EAM (force field) run on CoNi3Cu4 (R3m), (11-20) surface, 3.7 Å film finished: surface energy = 1.93 J/m²
SevenNet-l3i5 (machine-learned potential) run on PdCo₄Mn (P2/m), (110)-oriented surface, 8.9 Å slab finished: surface energy = 1.68 J/m²
PET-OMat-S (machine-learned potential) run on Ca2MgAsSb (Cmc21), (100) surface, 8.8 Å film finished: surface energy = 0.77 J/m²
DFT (r2SCAN) run on CuGaGe (F-43m), (110) surface, 6.1 Å film finished: surface energy = 0.91 J/m²
optB88-vdW run on LiNi2Si (Fm-3m), (110) surface, 3.9 Å film (remark: doubtful: it includes the strain energy of another functional's geometry) finished: surface energy = 1.37 J/m²
hybrid DFT (HSE06) run on Ga₅Co₄Rh (P4/mmm), (110)-oriented surface, 4.1 Å slab (remark: doubtful: it includes the strain energy of another functional's geometry) finished: surface energy = 1.08 J/m²
DFT (PBEsol) run on alpha-VSr₂O₄, (001)-oriented surface, 6.3 Å slab finished: surface energy = 0.69 J/m²
AM05 run on MoNbTaP₃ (Cm), (010)-oriented surface, 4.9 Å slab (remark: doubtful: it includes the strain energy of another functional's geometry) finished: surface energy = 2.48 J/m²
AM05 run on Co₂La (P6/mmm), (11-20)-oriented surface, 9.7 Å slab (remark: doubtful: it includes the strain energy of another functional's geometry) finished: surface energy = 1.85 J/m²
hybrid DFT (HSE06) run on Mn3Co7 (P4/mmm), (101) surface, 4.8 Å film (remark: not the ground state; doubtful: it includes the strain energy of another functional's geometry) finished: surface energy = 1.80 J/m²
MEAM (force field) run on MgCa₄ (I4/m), (110)-oriented surface, 20.3 Å slab finished: surface energy = 0.39 J/m²
N12 run on InRu₄Sc₅ (P4/mmm), (101)-oriented surface, 9.4 Å slab (remark: doubtful: it includes the strain energy of another functional's geometry) finished: surface energy = 2.13 J/m²
hybrid DFT (HSE06) run on PtGeTe (Pca2₁), (010)-oriented surface, 12.6 Å slab (remark: doubtful: it includes the strain energy of another functional's geometry) finished: surface energy = 0.59 J/m²
DFT (r2SCAN) run on Mg2Ir3Sb (P-3m1), (10-10) surface, 15.3 Å film finished: surface energy = 1.57 J/m²
BEEF-vdW run on In₉Rh₂ (P2₁/c), (001)-oriented surface, 14.5 Å slab (remark: doubtful: it includes the strain energy of another functional's geometry) finished: surface energy = 0.62 J/m²
TM run on MnNb₂Ta₂ (I4/mmm), (001)-oriented surface, 8.1 Å slab (remark: doubtful: it includes the strain energy of another functional's geometry) finished: surface energy = 3.15 J/m²